DFT results

## Ga2MoNb2 (101) surface in P4/mbm, 9.3 Å film
r²SCAN results
WF: 4.04 eV

## Bi2GaIn6 (110) surface in C2/m, 9.3 Å film
PBEsol results
WF: 3.96 eV

## Ni2ZrSi (10-10) surface in P6_3/mmc, 3.4 Å film
r²SCAN results
WF: 3.53 eV

## Ga2Mo2Hf (101) surface in P4/mbm, 10.6 Å film
PBEsol results
WF: 3.83 eV